First-principles data

Task: estimate the RPBE//rev-vdW-DF2 result for the reaction MoO(acac)2(OH)* → MoO2(acac)2* + H* on Mo(111) (acac: acetylacetonate) (remark: this method puts whole depositions too far uphill; close to its periodic image, so may depend on the cell's size).
Answer: ΔE of reaction with adsorbates at infinite separation -0.17 eV

Task: estimate the rev-vdW-DF2//r²SCAN+rVV10 result for the etch step (*Si)2(*SiH)SiH → the surface without it + SiH2(g) (SiH2 leaving, with its neighbour's H) on hydrogen-passivated Si(100)-2×1 surface with one hydrogen atom on each dimer atom (computational cell spanning 1.18 nm² in the surface plane) (remark: r2SCAN+rVV10 missed its lab check on desorption; for the first to leave a perfect terrace).
Answer: reaction energy E_rxn with the separated products as the final state 6.13 eV

Q: What does rev-vdW-DF2//r²SCAN+rVV10 give for the reaction O-H* + Ta(NtBu)(NMe2)3 → O-Ta(NtBu)(NMe2)2* + HNMe2 (first ligand exchange) on (0001) surface of α-Al2O3, hydroxylated with 15.3 bridging OH per nm² (calculated in a cell of 1.37 square nanometers) (remark: not checked against measurements; other bonds change too)?
A: The net energy change from isolated reactants to isolated products is -1.40 eV.

Q: What does r²SCAN+rVV10//rev-vdW-DF2 give for *CH3CCH → *CH3CC + *H on the Hf/N-terminated HfN(100) facet (remark: not checked against measurements)?
A: The ΔE of reaction with adsorbates at infinite separation is -0.07 eV.